DFT results

amorphous SiO<sub>2</sub> with a surface OH density of 4.1 nm⁻², band of the Mo-O stretch of O bonded to Mo (one mode per cell) at the reacting site before the step O-H* + O-MoOCl3* → (O)2MoOCl2* + HCl (earlier: MoOCl4 binds at O-H and loses Cl as HCl), lateral cell size 1.5 nm² / rev-vdW-DF2 (remark: such values missed their lab check in r2SCAN+rVV10; one small patch, and a learned potential made the glass) / harmonic wavenumber 1014 cm-1